- VSi$_2$ (vanadium disilicide) in Fddd, #70: PET-MAD-S 1.6 (machine-learned potential) (remark: without LO-TO splitting) highest phonon wavenumber at q = 0 (without LO–TO splitting) 491 1/cm
- Li8HfO6 in R-3, -1% biaxial strain in the (0001) plane: DFT (PBE) ε$_{zz}$ (z normal to the (0001) plane) 0.603 %
- Co-Ag-Al compound CoAgAl in P3m1, #156: DFT (PBE) mean atomic volume 15 Å³/atom
- ordered Ca$_3$Sn$_{0.5}$Ge$_{0.5}$O in P4/mmm, #123: SevenNet-l3i5 (machine-learned potential) bulk modulus B$_0$ 59 GPa